First-principles data

Calculations on a C atom (in C2H6Ga; bonded to 3 H and C) of the adsorbed product of the step O-GaEt2* → O-GaHEt* + CH2=CH2 (earlier: GaEt3 binds at O-H and loses Et as C2H6) on α-cristobalite SiO₂(101) slab with single (Q3) silanols at a coverage of 4.9 nm⁻² (coverage 0.61 × 10¹⁴ cm⁻²) with r2SCAN ΔSCF on r2SCAN+rVV10 geometries (remark: its lab check passed, but had no case like this; the product may have lower forms) yield a C 1s binding energy (referenced to the vacuum level of the adsorbate-free surface, calibrated to one measured line) of 289.91 eV.

Calculations on an O atom (bonded to 3 Si at 1.70 to 1.81 Å; 3.6 Å from the defect's centre; 3.6 Å into the amorphous SiO2 from the interface) at an O vacancy (charge +2; 2.9 Å into the amorphous SiO2 from the interface) in a stack of amorphous Al₂O₃/amorphous SiO₂ heterostructure with PBEsol ΔSCF on HSE06 geometries (remark: atoms' shifts narrowly missed their lab check; one small model of the interface) yield an O 1s CLS vs. the same atom with the defect absent of 3.25 eV, a contribution of initial-state effects to the oxygen 1s XPS shift compared with the same atom without the defect of 3.47 eV and a screening part of the defect-induced O 1s core-level shift (same atom, with vs. without the defect) of -0.22 eV.

With rev-vdW-DF2, we obtain for cyclic surface species [CCHCHCHCH] on the Al termination of NiAl(100) an adsorbate net charge from Bader charge analysis of -1.55 e, a ΔΦ_ads at an area of 1.0 nm² per adsorbate of -0.32 eV and a maximum harmonic vibrational wavenumber of the adsorbate of 3122 cm-1.

Calculations on the vapor-phase conversion of SiHCl(CH₃)₂ and SiH₄ into SiH₂ClCH₃ and SiH₃CH₃ by exchange of ligands with transition-state theory with Eckart tunneling on PBE0-D3(BJ)//ωB97X-D3(BJ) (remark: not checked against measurements) yield a log10 of the bimolecular rate constant in cm³/(molecule·s) at 100 °C (high-pressure limit) of -50.2, a log10 of the bimolecular rate constant in cm³/(molecule·s) at 200 °C (high-pressure limit) of -42.6, a log10 of the bimolecular rate constant in cm³/(molecule·s) at 300 °C (high-pressure limit) of -37.6 and a log10 of the bimolecular rate constant in cm³/(molecule·s) at 400 °C (high-pressure limit) of -34.0.

Calculations on CH₂C* → CHC* + H* on D0₂₃-ZrAl₃(110), Al-terminated with r2SCAN+rVV10//rev-vdW-DF2 (remark: the same calculation in rev-vdW-DF2 missed its lab check) yield an activation energy from the adsorbed reactant of 1.27 eV.

Calculations on a C atom (bonded to 3 F and C; one of 2 alike) of intact adsorbed hexafluoroacetylacetone (enol) on pristine Ta(110) (coverage 0.81 × 10¹⁴ cm⁻²) with RPBE ΔSCF on r2SCAN+rVV10 geometries (remark: its lab check passed, but had no case like this) yield a C 1s core-level binding energy relative to EF (calibrated against one experimental peak) of 291.37 eV.

Calculations on a free-standing (111) slab of polar orthorhombic (Pca21) HfO₂ with 6 cation layers ([001] polar axis, 1×2 in-plane cell, 2 × (OH⁻ added to the positive side, H⁺ to the negative side), 2 × Hf→La substitution and 1 × O vacancy in each 90 Å² cell, dopants at mid-thickness) with one-shot HSE06 on r2SCAN+rVV10 orbitals and geometries (remark: not checked against measurements; sensitive to the arrangement of H; the k-mesh can miss a band edge) yield an ionization energy (IE) of the surface toward which the polarization points of 6.44 eV, an IP on the negative side of the polarization of 7.05 eV, an Eea (positively polarised face) of 1.43 eV, a χ (P⁻ surface) of 2.03 eV and a calculated band gap Eg (counting any surface states) of 5.0 eV.

Calculations on Os_{Zr} in monoclinic zirconium dioxide [P2₁/c] (charge -1, spin 1/2, about C1 symmetry, nucleus: Zr with 7 O at 2.06 to 2.26 Å, 3.19 Å from the atom with the most spin) with r2SCAN on HSE06 geometries (remark: hardly checked against measurements for such a metal; the isotropic part is numerically unsure by about 3 MHz; the isotropic part lacks core polarization; in a test radical the isotropic part was over 25% off the all-electron value) yield a ⁹¹Zr isotropic hyperfine coupling constant of -11.8 MHz.

Calculations on a surface O atom (bonded to 2 Al, and to Hf of the adsorbate; accepting an H bond from O; level with the adsorbate-free surface's top heavy atom) beside the adsorbed product of the step O-H* + Hf(NEtMe)4 → O-Hf(NEtMe)3* + HNEtMe on (0001)-oriented α-Al₂O₃ with its surface hydroxylated to 15.3 bridging OH per nm² (coverage 0.73 × 10¹⁴ cm⁻²) with HSE06 ΔSCF on r2SCAN+rVV10 geometries (remark: its lab check passed, but had no case like this; the product may have lower forms) yield a ΔBE(O 1s) vs. the substrate peak of -0.75 eV.

With rev-vdW-DF2//r2SCAN+rVV10, we obtain for the removal of one surface atom as NH3(g) on AlN(0001) surface precovered with 3/4 ML OH and 1/4 ML H₂O atop Al, with 4.0 HCl per nm² then adsorbed (1.00 nm² surface cell) (remark: not checked against measurements; a rebuilt layer, which a real surface needn't reach; an upper bound; the polar slab has an unscreened field; the starting surface has a lower form) a removal energy of the most easily removed site found, with surface species providing any ligands of 2.37 eV.

Calculations on Cu_{Si} in 3C-silicon carbide [F-43m] (3C polytype, charge 0, spin 3/2, about Td symmetry, nucleus: Cu with 4 C at 2.01 Å, part of the defect and with the most spin) with hybrid DFT (HSE06) (remark: transition-metal guests' couplings missed their lab check; much of the isotropic part may be the PAW potential's error; the orbital term is left out, and may be large) yield a ⁶³Cu principal hyperfine coupling constant (smallest in magnitude) of -162 MHz, a principal value of A(⁶³Cu) with the second-largest magnitude of -162 MHz, a largest-magnitude principal value of the ⁶³Cu hyperfine tensor of -162 MHz and a ⁶³Cu Fermi contact term due to core polarisation of -41.5 MHz.

Calculations on B randomly substituted for N in TiN (titanium nitride) [Fm-3m] (N-site fraction 24%, overall site fraction 12.0/100, no phonons, direction-averaged) with PBEsol + Kubo-Greenwood yield a residual electrical resistivity of 30.5 micro-ohm cm and a residual electrical resistivity normalized by defect concentration of 2.5 μΩ cm per % of sites.

Calculations on adsorbed NH₂ on Ir(111) with preadsorbed Cl at 7.8 atoms/nm² (surface cell area 1.03 nm²) with optB88-vdW//rev-vdW-DF2 (remark: the same calculation in rev-vdW-DF2 missed its lab check on clean surfaces; the layer rearranges into a higher form than its reference, and a lower one may exist; the search may have missed a lower arrangement of the layer) yield an E_form using NH₃ gas and H₂ gas as references of 0.00 eV and a change in adsorbate binding energy from the clean surface (positive = weakened, negative = strengthened) of 0.48 eV.

With HSE06-D3(BJ)//r2SCAN+rVV10, we obtain for the etch step (*N)SiF3 + HCl(g) → *NH + SiClF3(g) (HCl breaking the last Si-N back bond; once the site has reacted with 2 HF; the site also has a dative bond to *NH2) on a-Si₃N₄ with 4.3 NH₂/nm² and 4.3 NH/nm² (attack on the 1.73 Å bond of Si, initially 1.61, 1.61 and 1.63 Å from its three F neighbours and 1.73 and 2.15 Å from its two N neighbours, 1.16 nm² slab cell) (remark: its edge-sharing tetrahedra may be unusually reactive; one patch of a glass that a learned potential made; one site of one small amorphous model; the surface is metastable, as it has a lower form) a calculated band gap Eg of the thin slab after reaction (surface states included, any gas-phase product removed) of 4.46 eV, a top of the slab's occupied states relative to vacuum at the end of the step, with any evolved gas removed of -5.29 eV and a vacuum-aligned lowest unoccupied level of the product slab, free of gaseous products of -0.83 eV.

With BEEF-vdW on rev-vdW-DF2 geometries, we obtain for an ordered monolayer of the sulfonic acid C8H18O3S (R-SO3H → RSO3* + H*, R = octyl, H* on a surface anion) on adsorbate-free hexagonal-phase La₂O₃(0001) (coverage 2.99 molecules nm⁻², 2 per surface cell) (remark: this kind of calculation missed its lab check; such changes were mostly too negative; includes a rearrangement of the surface) a work function change upon coating (vacuum level shift, no band bending) of -0.28 eV.

With HISS, we obtain for an O vacancy next to 2 substitutional N on 2 neighboring O sites, near the interface of amorphous SiO₂ on amorphous InGaZnO₄ (0.8 Å into the a-InGaZnO₄ from interface 1) (remark: one site in one model; one charge is only metastable; involves a charge at which two N have bonded as N2 or its anion; includes a wider rearrangement of the stack; an unsure charge correction; the same calculation in HSE06 missed its lab check) a thermodynamic charge-state transition energy (+5/+4) measured from the valence band top of amorphous InGaZnO₄ of 3.57 eV.